Calculated properties

[HSE06] monoclinic ZnGaInO4 [P2/m], nearest-neighbor Si_Ga–V_In pair, Ga and Zn ordered in rows, charge -1, spin 1/2, on the In site with 6 O at a mean 2.19 Å, about C1 symmetry, nucleus: In with 6 O at 2.09 to 2.26 Å, 2.24 Å from the atom with the most spin: e²Qq/h of ¹¹⁵In = 153 MHz, EFG asymmetry (Vxx − Vyy)/Vzz = 0.56, Voronoi spin population of the atom = -0.005 electrons, atomic s spin population ρs (PAW sphere) = -0.003 electrons, spin-up minus spin-down p occupation in the atom's PAW sphere = -0.005 electrons
[HSE06] α-quartz SiO2 [P3221], point defect Fe_Si, total spin moment of 5 μB in the -1 charge state and 4 μB in the -2 charge state (remark: such values missed their lab check): full width at half maximum of the emission band at 0 K for hole capture at charge -2 = 0.64 eV